{"formula": "adsorbate-free Cu(111) surface", "case": "ordered monolayer of the thiol C11H24OS (R-SH → RS* + ½ H2, R = 11-hydroxyundecyl), 2-molecule cell, 5.21 molecules/nm²", "xc": "BEEF-vdW on rev-vdW-DF2 geometries", "remark": "not checked against measurements", "φ (uncoated substrate) [eV]": 4.99}
{"formula": "adsorbate-free Mo(110) surface", "case": "ordered monolayer of the carboxylic acid C19H38O2 (R-COOH → RCOO* + ½ H2, R = octadecyl), 1-molecule cell, 3.58 molecules/nm²", "xc": "optB88-vdW on rev-vdW-DF2 geometries", "remark": "not checked against measurements; noisy by about 0.05 eV", "φ (uncoated substrate) [eV]": 4.85}